Computed values

r2SCAN gives Fe on Si's site in 3C-SiC (F-43m) (neutral) a Fe self-force constant (same in all directions) of 23.1 eV/Å².

a collision-limit estimate on ωB97M(2)//PBE0-D3(BJ) predicts that the gas-phase reaction La(dmp)3 → La(dmp)2 + dmp (dmp: 3-dimethylaminopropyl) (remark: not checked against measurements; the functionals disagree widely) has an upper bound on log10(k∞/s⁻¹) at 200 °C of -13.9, an upper bound on log10(k∞/s⁻¹) at 300 °C of -7.7 and an upper bound on log10(k∞/s⁻¹) at 400 °C of -3.3.